BaMg2In4Ga in R-3m by r2SCAN meta-GGA -> ε′(633 nm) -17, ε″(633 nm) 25